TlGaSb2 (P4/mmm); rev-vdW-DF2; calculated energy gap 0.00 eV
defect chalcopyrite Al2HgSe4, under an applied pressure of 2 GPa; optB88-vdW; calculated energy gap 1.62 eV
Pd3Au2CoSn2 (Pmm2); PBEsol (remark: not the ground state); calculated energy gap 0.00 eV
MgCoO2 (R-3m), at 4 GPa; vdW-DF2; calculated energy gap 0.00 eV
HgCdI4 (P-4m2, tetragonal), (001)-plane biaxial strain: -1.5%; HSE06@PBE; calculated energy gap 2.41 eV
Zr3S5Se (P3m1); LDA; calculated energy gap 0.26 eV
GaNa3F6 (Fm-3m, cubic); r2SCAN; calculated energy gap 6.54 eV
AlGaYN3 (Cm, monoclinic), Cm ordering, 29% unlike pairs; PW91; calculated energy gap 2.44 eV
Al4PAs2Sb (Pmm2, orthorhombic); PBEsol; calculated energy gap 0.59 eV
SiSn (Imm2); HSE06 (remark: doubtful: the step to a band edge, which was taken from another method's bands, may not hold here); calculated energy gap 0.00 eV
NdBO3 (Pnma), at 3 GPa; r2SCAN; calculated energy gap 2.20 eV
Al4Se3S (P3m1); GW (G₀W₀@PBE); calculated energy gap 2.03 eV